DFT results

| crystal | case | theory | remark | result |
|---|---|---|---|---|
| Ge(100)-(2×1), with one H on each dimer atom | reaction Ge-H* + SiH2Cl2 → Ge-SiH2Cl* + HCl (ligand exchange on a hydrogen-ended surface), 1.28 nm² cell | transition-state theory on ωB97M-V//r2SCAN+rVV10 | not checked against measurements | log10 of the rate constant of crossing the barrier in s⁻¹ (from the adsorbed state, 300 °C) -3.6; log10 of the rate constant of crossing the barrier in s⁻¹ (from the adsorbed state, 400 °C) -1.2 |
| silanol-terminated SiO$_2$(101) in the α-cristobalite structure, α$_{OH}$ = 4.9 OH/nm² (single silanols only) | reaction O-Mn(iPr-amd)* + N2H4 → O-Mn(NHNH2)* + HiPr-amd (co-reactant's ligand exchange; following O-H* + Mn(iPr-amd)2 → O-Mn(iPr-amd)* + HiPr-amd; the grafted Mn is bonded to one O and one OH of the surface; iPr-amd = N,N'-diisopropylacetamidinato), lateral cell area of 1.63 nm² | transition-state theory on RPBE//r2SCAN+rVV10 | r2SCAN+rVV10 missed its lab check on barriers; a barrierless path may exist; a lower path may exist; the products lie above the transition state | log10 of the rate constant of crossing the barrier in s⁻¹ (from the adsorbed state, 400 °C) 10.5 |
| pristine monoclinic ZrO$_2$(001) | etch step PF3(g) → F (on 2 Zr) + PF2 (on 1 O and 1 Zr), with the surface's Zr-O parted (PF3 breaking its P-F bond), A = 1.07 nm² per surface cell | transition-state theory on r2SCAN+rVV10 | not checked against measurements; the surface is metastable, as it has a lower form | log10 of the rate constant of crossing the barrier in s⁻¹ (from the adsorbed state, 25 °C) 11.5; log10 of the rate constant of crossing the barrier in s⁻¹ (from the adsorbed state, 250 °C) 11.8; log10 of the rate constant of crossing the barrier in s⁻¹ (from the adsorbed state, 600 °C) 12.0 |
| otherwise unpassivated InN(10-10) surface | reaction CH3* + H* → CH4(g) (recombinative desorption) at two top atoms that face each other across a trough (In-CH3 and N-H), lateral cell area of 1.61 nm² | transition-state theory on rev-vdW-DF2//r2SCAN+rVV10 | r2SCAN+rVV10 missed its lab check on barriers | log10 of the rate constant of crossing the barrier in s⁻¹ (400 °C) 2.1; log10 of the rate constant of crossing the barrier in s⁻¹ (550 °C) 4.1; log10 of the rate constant of crossing the barrier in s⁻¹ (700 °C) 5.5 |